{"compound": "PtBaSi", "space_group": "P21/c, #14", "method": "r²SCAN", "formation energy [eV per atom]": -1.00}
{"compound": "Ca3Fe2N4", "space_group": "Imm2", "method": "r²SCAN", "formation energy [eV per atom]": -0.72}
{"compound": "ZnNa4P2", "space_group": "R-3m, #166", "method": "r2SCAN+rVV10", "formation energy [eV per atom]": -0.49}
{"compound": "In5Y4Ba", "space_group": "P4/mmm, #123", "method": "r²SCAN", "formation energy [eV per atom]": -0.59}
{"compound": "Fe2MgPbO6", "space_group": "R3, #146", "method": "r2SCAN+U", "formation energy [eV per atom]": -1.76}
{"compound": "C9H19NO7", "space_group": "P1, #1", "method": "r2SCAN+rVV10", "formation energy [eV per atom]": -0.52}
{"compound": "SnRb2Br2F4", "space_group": "I4/mmm, #139", "method": "r2SCAN+rVV10", "formation energy [eV per atom]": -2.44}
{"compound": "Ni10SnP3", "space_group": "P-3m1", "method": "r²SCAN", "formation energy [eV per atom]": -0.42}
{"compound": "Bi2AlSe2BrCl4", "space_group": "P-1", "method": "r2SCAN+rVV10", "formation energy [eV per atom]": -1.18}
{"compound": "PuU2K2S6", "space_group": "C2/m, #12", "method": "r2SCAN+rVV10", "formation energy [eV per atom]": -1.85}
{"compound": "AlCu6Ba12", "space_group": "Im-3, #204", "method": "r²SCAN", "formation energy [eV per atom]": 0.01}
{"compound": "KGeBS4", "space_group": "P21, #4", "method": "r²SCAN", "formation energy [eV per atom]": -0.77}
{"compound": "Ga2CuRh4V", "space_group": "P4/mmm, #123", "method": "r²SCAN", "formation energy [eV per atom]": -0.56}
{"compound": "Rh2YB", "space_group": "P6222, #180", "method": "r²SCAN", "formation energy [eV per atom]": -0.78}
{"compound": "Ti2NbIr5", "space_group": "Pbam", "method": "r²SCAN", "formation energy [eV per atom]": -0.76}
{"compound": "HfBaSe3", "space_group": "Cmcm, #63", "method": "r2SCAN+rVV10", "formation energy [eV per atom]": -1.84}
{"compound": "RuAgO3", "space_group": "Pmmm, #47", "method": "r²SCAN", "formation energy [eV per atom]": -0.79}
{"compound": "SnTiInCl6", "space_group": "C2, #5", "method": "r2SCAN+U+rVV10", "formation energy [eV per atom]": -1.40}
{"compound": "Th5CeS6", "space_group": "C2/m, #12", "method": "r²SCAN", "formation energy [eV per atom]": -2.09}
{"compound": "potassium lutetium double molybdate", "space_group": "P-3m1, #164", "method": "r²SCAN", "formation energy [eV per atom]": -2.60}
{"compound": "Dy2PrCs3S6", "space_group": "C2/m, #12", "method": "r2SCAN+rVV10", "formation energy [eV per atom]": -2.15}
{"compound": "KZnO2Cl3", "space_group": "P21/c, #14", "method": "r2SCAN+rVV10", "formation energy [eV per atom]": -1.28}
{"compound": "In3Zn4MgBa2", "space_group": "P-4m2, #115", "method": "r²SCAN", "formation energy [eV per atom]": -0.35}
{"compound": "InTi", "space_group": "Pmma, #51", "method": "r²SCAN", "formation energy [eV per atom]": -0.22}